Simulation summary

Formula, Symmetry, System, Functional, Remark, Result
C₁₀H₁₀Br₄, "P2₁/c, monoclinic", 2 GPa, r2SCAN meta-GGA, -, theoretical band gap 2.9 eV
Sb2O3, Cmcm, -, MACE-MPA-0 (machine-learned potential), doubtful: it includes the strain energy of another functional's geometry, energy relative to the Pccn structure 256.2 meV/atom
In₄AsP₃S₈Se₈, "C2, monoclinic", -, HSE06 hybrid DFT, -, theoretical band gap 2.6 eV
C₄H₁₂Br₄FeP, "F4̄3m, cubic", 0.5 GPa, r2SCAN+D3(BJ), -, lattice constant a 10.81 Å; density 2.452 g/cm³; mean distance to the nearest neighbour 1.405 Å; shortest distance from Fe to its first shell of neighbours 2.339 Å; longest distance from Fe to its first shell of neighbours 2.339 Å; change in volume -5.016 %
Cd₃Zn₂Se₃Te₂, "Cm, monoclinic", -, GW (G0W0@PBEsol), -, theoretical smallest direct gap 1.147 eV
HfZrTi2Ni4Si4, Cm, +2.4% uniaxial strain along [100], DFT (PBEsol), -, "density of states within about 0.4 eV of the Fermi level 0.704 states/eV per atom; energy relative to the unstrained cell 1.642 meV/atom; uniaxial stress, positive in tension 1.950 GPa"
Au₂Al intermetallic, "P6₃/mmc, hexagonal", -, BEEF-vdW, -, volume 17 Å³ per atom
MgCdZn4Se6, P3m1, "-2.25% uniaxial strain along [1-100], other dimensions held", r2SCANh, -, theoretical band gap 2.0 eV
RhAgCu₂ intermetallic, "Pmm2, orthorhombic", -, HSE06 hybrid DFT, -, density of states within about 0.2 eV of the Fermi level 0.408 states/eV per atom
cobalt palladium selenide (Co₂PdSe₄), "P1̄, triclinic", P1̄-ordered, MACE-MPA-0 (machine-learned potential), -, shear modulus (Hill average) 25.47 GPa; Young's modulus (Hill average) 68.19 GPa; highest zone-centre vibration of the computed cell 219.0 cm⁻¹; energy relative to the C2/m order 11.77 meV/atom; Poisson's ratio (Hill average) 0.339; longitudinal speed of sound in a polycrystal 3.832 km/s
Br, "Pbcm, orthorhombic", -, DFT-LDA, -, hole mass (harmonic mean over directions) 1.917 m_e
CrFe₅Al₂ intermetallic, "I4/mmm, tetragonal", -, DFT-LDA, -, lowest optical phonon at the zone centre (negative if imaginary) 186.7 cm⁻¹
barium strontium ruthenium sulfide (Ba₂SrRuS₆), "I4/m, tetragonal", -, DFT (PBEsol), -, lattice constant a 6.475 Å; lattice constant c 11.48 Å; density 4.524 g/cm³; mean distance to the nearest neighbour 2.534 Å; shortest distance from Sr to its first shell of neighbours 2.800 Å; longest distance from Sr to its first shell of neighbours 3.182 Å
InGa5Te3Se3, Cm, "+1% biaxial strain in the (001) plane, other dimensions held", rev-vdW-DF2, -, hole mass (harmonic mean over directions) 0.281 m_e
CaSeO₃, "P2₁/c, monoclinic", -, DFT (PBEsol), -, volume 14 Å³ per atom
Pt₄CoAl₅ intermetallic, "P4/mmm, tetragonal", -, r2SCAN meta-GGA, -, density of states within about 0.2 eV of the Fermi level 0.311 states/eV per atom; spin polarisation near the Fermi level 5.34 %; largest spin moment on one atom 1.050 μB